optB88-vdW//rev-vdW-DF2 gives CH3C(C)(CH3)NH2* → CH3C(C)CH3* + NH2* on Mo(110) (remark: not checked against measurements) a Δ_rE for separately adsorbed species of -0.65 eV.